Crystal & Case & Theory & Remark & Ligand-uptake reaction energy [eV] \\
\hline
(110)-oriented CoF$_{2}$ surface & reaction Co* + F* + SiCl4(g) → CoCl* + SiFCl3(g) at a top Co atom (originally bonded to 5 F), periodic surface cell, 1.25 nm² in area & HSE06-D3(BJ)//r²SCAN+rVV10 & not checked against measurements & -0.91 \\
sixfold-coordinated site on the α-AlF$_{3}$ (01$\bar{1}$2) surface & reaction Al* + F* + Htfac(g) → Al(tfac)* + HF(g) (tfac = trifluoroacetylacetonate) at a top Al atom (originally bonded to 6 F), periodic surface cell, 1.92 nm² in area & ωB97M-V//r²SCAN+rVV10 & not checked against measurements & -1.49 \\
GaF3(01-12) at its fivefold site & reaction Ga* + F* + Hacnac(g) → Ga(acnac)* + HF(g) (acnac = 4-iminopent-2-en-2-olate) at a top Ga atom (originally bonded to 5 F), 2.01 nm² cell & RPBE//r²SCAN+rVV10 & not checked against measurements & -0.25 \\
(100)-oriented HfF$_{4}$ surface & reaction Hf(N2H4)* + N2H4(g) → Hf(N2H4)2* at a top Hf atom (originally bonded to 6 F), periodic surface cell, 1.52 nm² in area & ωB97M-V//r²SCAN+rVV10 & not checked against measurements & -1.39 \\